When Ag2MnSnS4 [I-42m] (-1% biaxial strain in the (001) plane) is calculated with MACE-MPA-0 (machine-learned potential), the energy relative to the unstrained cell is 0.607 meV/atom and the mean in-plane stress, positive in tension is -0.417 GPa.